Task: estimate the r2SCAN meta-GGA result for B1 C4 Cu1 N4 in P-43m (biaxial ε∥ = +2.4%, (111) plane).
Answer: computed energy band gap 3.36 eV

Task: estimate the r2SCAN+D3(BJ) result for Al4 As1 P3 Si4 in Cm.
Answer: computed energy band gap 1.29 eV

Task: estimate the HSE06 hybrid DFT result for Al1 In2 N5 Sc2 in R-3m.
Answer: computed energy band gap 2.60 eV

Q: What does HSE06 hybrid DFT give for ordered Ga0.8In0.2Sb in Imm2?
A: The computed energy band gap is 0.55 eV.

Q: What does HSE06 hybrid DFT give for V5Co in P4/mmm?
A: The computed energy band gap is 0.00 eV.

Q: What does r2SCAN meta-GGA give for Al3P2As in Imm2 (at 3 GPa)?
A: The computed energy band gap is 1.74 eV.

Task: estimate the HISS result for As2 La1 Ni1 Pd1 in I-4m2 (biaxial ε∥ = +1.5%, (110) plane).
Answer: computed energy band gap 0.00 eV

Task: estimate the GW (G₀W₀@HSE06) result for H5 Ir1 Sr2 in I4mm (uniaxially strained by +3.6% along [001], zero transverse strain).
Answer: computed energy band gap 1.96 eV

Q: What does HISS give for Ba2 H2 Se1 in I4/mmm (biaxial ε∥ = -0.5%, (100) plane)?
A: The computed energy band gap is 3.27 eV.

Task: estimate the HISS+SOC result for In1 Mg2 Sn1 Sr1 in I4mm (strained +5.4% in shear between [110] and [001]).
Answer: computed energy band gap 0.00 eV

Task: estimate the HSE06+D3(BJ) result for Al2 B1 in P6_3/mmc.
Answer: computed energy band gap 0.00 eV

Q: What does HSE12+SOC give for C4 Nb1 Ti3 in R-3m?
A: The computed energy band gap is 0.00 eV.